formula & space group & case & functional & remark & drop in κ$_{lat}$ at room temperature [%] & 300 K thermal resistivity rise due to defects [m K/kW] \\
\hline
monoclinic gallium(III) oxide & - & iridium dopant on a gallium site, oct. Ga site, uncharged, defect conc. 1E20/cm³, direction-averaged & HSE06 (partly with r2SCAN force constants) + T-matrix and Boltzmann transport & the same calculation in r2SCAN missed its lab check; probably a little high, from the phonon mesh & 8.5 & 5.7 \\
zinc-blende boron phosphide & F$\bar{4}$3m & interstitial cobalt atom, q = +1, S = 2/2, without phonon–carrier scattering, n$_{def}$ = 1×10²⁰ cm⁻³ & PBEsol (partly with r2SCAN force constants) + T-matrix and Boltzmann transport & the same calculation in r2SCAN missed its lab check on dopants that give free carriers; leaves out scattering by the defect's spin or reorientation; from a small supercell, whose images affect the defect strongly & 64 & 3.5 \\
aluminum nitride & - & carbon dopant on a nitrogen site, 1E20 defects/cm3 of charge +5, C shifted off its lattice site (interstitial-like, adjacent vacancy), no phonon scattering by carriers, direction-averaged & HSE06 (partly with r2SCAN force constants) + T-matrix and Boltzmann transport & the same calculation in r2SCAN missed its lab check on dopants that give free carriers; the defect's scattering is probably a little low; the force constants are rough & 72 & 7.5 \\
wurtzite BeO & P63mc & interstitial N, charge -1, no free-carrier scattering, 1e20 defects/cm³, averaged over directions & PBEsol (partly with r2SCAN force constants) + T-matrix and Boltzmann transport & the same calculation in r2SCAN missed its lab check on dopants that give free carriers; the defect's scattering is probably a little low & 56 & 3.4 \\
magnesium oxide & - & arsenic dopant on a magnesium site, neutral charge state, 1 unpaired electron, defect concentration 1 × 10²⁰ cm⁻³ & PBEsol (partly with r2SCAN force constants) + T-matrix and Boltzmann transport & the same calculation in r2SCAN missed its lab check; leaves out scattering by the defect's spin or reorientation & 34 & 9.3 \\